## TlF3 (space group Pnma), (010) surface, 10.6 Å film
r2SCAN meta-GGA results
mean distance to the nearest neighbour: 2.196 Å
distance between the film's outermost nuclei: 9.581 Å
shortest distance between two atoms: 2.157 Å